According to r2SCAN+U, with Eu²⁺ and U = 5 eV, EuSiO2(OH)2 (C2, monoclinic) has a position of the lowest empty 4f level by r2SCAN+U of 13.0 eV and a position of the highest filled 4f level by r2SCAN+U of 2.5 eV.

According to r2SCAN+U, with Eu²⁺ and U = 5 eV, europium monoxide (EuO) (P63/mmc, hexagonal) has a position of the lowest empty 4f level by r2SCAN+U of 11.9 eV and a position of the highest filled 4f level by r2SCAN+U of 1.9 eV.

At the r2SCAN+U, with Eu²⁺ and U = 5 eV level, EuMgSiO4 (I-4, tetragonal) shows a position of the lowest empty 4f level by r2SCAN+U of 12.7 eV and a position of the highest filled 4f level by r2SCAN+U of 2.2 eV.

According to r2SCAN+U, with Eu²⁺ and U = 5 eV, SrEuSe2 (P-3m1, trigonal) has a position of the lowest empty 4f level by r2SCAN+U of 9.9 eV and a position of the highest filled 4f level by r2SCAN+U of -0.5 eV.

At the r2SCAN+U, with Eu²⁺ and U = 5 eV level, Eu2SiSe4 (P21/m, monoclinic) shows a position of the lowest empty 4f level by r2SCAN+U of 9.7 eV and a position of the highest filled 4f level by r2SCAN+U of -0.4 eV.

At the r2SCAN+U, with Eu²⁺ and U = 5 eV level, europium(II) phosphate (Eu3(PO4)2) (P-3, trigonal) shows a position of the lowest empty 4f level by r2SCAN+U of 12.7 eV and a position of the highest filled 4f level by r2SCAN+U of 2.3 eV.

At the r2SCAN+U, with Eu²⁺ and U = 5 eV level, EuBe3Al2O7 (P1, triclinic) shows a position of the lowest empty 4f level by r2SCAN+U of 12.5 eV and a position of the highest filled 4f level by r2SCAN+U of 2.1 eV.

According to r2SCAN+U, with Eu²⁺ and U = 5 eV, Eu2BrF3 (P-3m1, trigonal) has a position of the lowest empty 4f level by r2SCAN+U of 13.3 eV and a position of the highest filled 4f level by r2SCAN+U of 2.7 eV.